Calculations on orthorhombic ordered Al0.75Ga0.25Te0.75Se0.25 (Immm) with r²SCAN yield a density of states within about 0.4 eV of the Fermi level of 0.354 states/eV per atom.
Calculations on neutral V_{Al} (site 1 of 7) in triclinic WAl4 (P1) (supercell of 30 atoms) with DFT-LDA (remark: doubtful) yield a density of states within about 0.4 eV of the Fermi level of 0.426 states/eV per atom.